Computed values

| Formula | Symmetry | System | Method | Remark | Result |
|---|---|---|---|---|---|
| Ir | Fm-3m | randomly placed F atoms on Ir sites, 2.9 per 100 lattice sites | PBEsol | many defects may have changed form on relaxing; not fully relaxed | typical F–F nearest-neighbor distance 4.24 Å; typical shortest F–Ir distance for each F atom 2.30 Å; typical Ir–Ir nearest-neighbor distance 2.69 Å |
| cubic Cu | Fm$\bar{3}$m | randomly distributed F_Cu substitutional defects, concentration of 5.8 per 100 host sites | PBEsol | many defects may have changed form on relaxing | typical F–F nearest-neighbor distance 2.55 Å; typical shortest F–Cu distance for each F atom 2.17 Å; typical Cu–Cu nearest-neighbor distance 2.49 Å |